Simulation summary

compound, space group, case, theory, remark, result
Al, Fm-3m, "isolated 1.15 nm thick (111) slab, 5-atomic-layer slab, ordered F adsorption on the top side at 7.3 × 10¹⁴ atoms/cm², conduction along [10-1] at 300 K, site-projected within atomic spheres", DFT-r2SCAN, -, fraction of the ballistic conductance carried by the adsorbed F atoms 3.8 %; layer-resolved ballistic conductance fraction (layer 1 from the top) 19.1 %; layer-resolved ballistic conductance fraction (layer 2 from the top) 19.0 %; layer-resolved ballistic conductance fraction (layer 3 from the top) 19.2 %; layer-resolved ballistic conductance fraction (layer 4 from the top) 18.2 %; layer-resolved ballistic conductance fraction (layer 5 from the top) 20.8 %
Al₂Cu, I4/mcm, "isolated 3 nm thick (101) slab, conduction along [1-1-1] at 300 K, partitioned by atomic-sphere projection weights, slab of 48 atomic layers cleaved to leave Al 0.34 Å above the underlying Cu plane on each face", DFT-r2SCAN, -, relative contribution of atomic layer 13 from the top (aluminum) to the ballistic conductance 1.4 %; relative contribution of atomic layer 14 from the top (copper) to the ballistic conductance 3.4 %; relative contribution of atomic layer 15 from the top (aluminum) to the ballistic conductance 1.4 %; relative contribution of atomic layer 16 from the top (aluminum) to the ballistic conductance 1.5 %; relative contribution of atomic layer 17 from the top (copper) to the ballistic conductance 3.5 %; relative contribution of atomic layer 18 from the top (aluminum) to the ballistic conductance 1.4 %
NiSi₂, Fm-3m, "isolated 4.97 nm thick (111) slab, conduction along [10-1] at 300 K, partitioned by atomic-sphere projection weights, slab of 48 atomic layers cleaved to leave Si 0.78 Å above the underlying Ni plane on each face", DFT-r2SCAN, -, relative contribution of atomic layer 19 from the top (silicon) to the ballistic conductance 1.1 %; relative contribution of atomic layer 20 from the top (nickel) to the ballistic conductance 4.0 %; relative contribution of atomic layer 21 from the top (silicon) to the ballistic conductance 1.1 %; relative contribution of atomic layer 22 from the top (silicon) to the ballistic conductance 1.1 %; relative contribution of atomic layer 23 from the top (nickel) to the ballistic conductance 3.9 %; relative contribution of atomic layer 24 from the top (silicon) to the ballistic conductance 1.1 %
Cu, Fm-3m, "isolated 1.24 nm thick (111) slab, 6-atomic-layer slab, ordered O adsorption on the top side at 9 × 10¹⁴ atoms/cm², conduction along [10-1] at 300 K, site-projected within atomic spheres", DFT-r2SCAN, "magnetic here, unlike the bulk, perhaps spuriously; functionals differ widely on its moments", fraction of the ballistic conductance carried by the adsorbed O atoms 5.9 %; layer-resolved ballistic conductance fraction (layer 1 from the top) 13.5 %; layer-resolved ballistic conductance fraction (layer 2 from the top) 14.7 %; layer-resolved ballistic conductance fraction (layer 3 from the top) 16.7 %; layer-resolved ballistic conductance fraction (layer 4 from the top) 17.0 %; layer-resolved ballistic conductance fraction (layer 5 from the top) 16.1 %
PtAl, P213, "free-standing 1.69 nm thick (111) film, 24 atomic layers, unlike faces with the top one Pt-terminated and cut 0.87 Å above the next Al layer, 300 K, current along [10-1], by projection on atomic spheres", DFT-r2SCAN, -, relative contribution of atomic layer 1 from the top (platinum) to the ballistic conductance 6.2 %; relative contribution of atomic layer 2 from the top (aluminum) to the ballistic conductance 3.4 %; relative contribution of atomic layer 3 from the top (platinum) to the ballistic conductance 16.0 %; relative contribution of atomic layer 4 from the top (aluminum) to the ballistic conductance 0.7 %; relative contribution of atomic layer 5 from the top (platinum) to the ballistic conductance 5.7 %; relative contribution of atomic layer 6 from the top (aluminum) to the ballistic conductance 2.1 %
Os, P6₃/mmc, "isolated 1.9 nm thick (10-10) slab, 16 atomic planes, top and bottom Os-terminated, each 0.79 Å from the next plane inward as cut, 300 K, [1-210] transport direction, from projections on atom-centered spheres", DFT-r2SCAN, "magnetic here, unlike the bulk, perhaps spuriously; functionals differ widely on its moments", layer-resolved ballistic conductance fraction (layer 1 from the top) 9.3 %; layer-resolved ballistic conductance fraction (layer 2 from the top) 7.1 %; layer-resolved ballistic conductance fraction (layer 3 from the top) 6.7 %; layer-resolved ballistic conductance fraction (layer 4 from the top) 5.6 %; layer-resolved ballistic conductance fraction (layer 5 from the top) 5.2 %; layer-resolved ballistic conductance fraction (layer 6 from the top) 5.9 %
Ru, P6₃/mmc, "isolated 2.35 nm thick (10-10) slab, 20 atomic planes, top and bottom Ru-terminated, each 0.78 Å from the next plane inward as cut, 300 K, [1-210] transport direction, from projections on atom-centered spheres", DFT-r2SCAN, "magnetic here, unlike the bulk, perhaps spuriously; functionals differ widely on its moments", layer-resolved ballistic conductance fraction (layer 7 from the top) 4.3 %; layer-resolved ballistic conductance fraction (layer 8 from the top) 4.1 %; layer-resolved ballistic conductance fraction (layer 9 from the top) 4.4 %; layer-resolved ballistic conductance fraction (layer 10 from the top) 4.5 %
Co, Fm-3m, "free-standing 0.61 nm diameter [110] nanowire, 7 atoms per repeat, 300 K, current along the wire, by projection on atomic spheres", DFT-PBEsol, a lower magnetic state may have been missed, "ballistic conductance projected onto the under-coordinated atoms, normalised to the total 88.0 %"